Simulation summary

crystal	system	functional	remark	result
neutral Ga atom interacting with a neutral Ag atom in vacuum	lowest-energy electronic solution found, vs. two non-interacting atoms	scalar-relativistic ωB97M-V	not checked against measurements	interaction energy (0.7 Å apart) 666.9 eV; interaction energy (0.8 Å apart) 409.1 eV; interaction energy (0.9 Å apart) 258.2 eV; interaction energy (1 Å apart) 164.8 eV; interaction energy (1.1 Å apart) 104.0 eV; interaction energy (1.2 Å apart) 65.01 eV
neutral Br atom interacting with a neutral Tl atom in vacuum	lowest-energy electronic solution found, vs. two non-interacting atoms	scalar-relativistic Hartree-Fock	not checked against measurements	interaction energy (0.8 Å apart) 643.8 eV; interaction energy (0.9 Å apart) 397.5 eV; interaction energy (1 Å apart) 248.7 eV
neutral Ni atom interacting with a neutral Hf atom in vacuum	lowest-energy electronic solution found, vs. two non-interacting atoms	scalar-relativistic Hartree-Fock	not checked against measurements	interaction energy (0.3 Å apart) 10956.9 eV; interaction energy (0.35 Å apart) 7226.9 eV; interaction energy (0.4 Å apart) 4857.0 eV; interaction energy (0.45 Å apart) 3371.3 eV; interaction energy (0.5 Å apart) 2407.6 eV; interaction energy (0.6 Å apart) 1290.1 eV
neutral Na atom interacting with a neutral Mg atom in vacuum	lowest-energy electronic solution found, vs. two non-interacting atoms	scalar-relativistic Hartree-Fock	not checked against measurements	interaction energy (0.8 Å apart) 95.80 eV; interaction energy (0.9 Å apart) 58.54 eV; interaction energy (1 Å apart) 36.98 eV; interaction energy (1.1 Å apart) 24.37 eV; interaction energy (1.2 Å apart) 16.84 eV; interaction energy (1.3 Å apart) 12.22 eV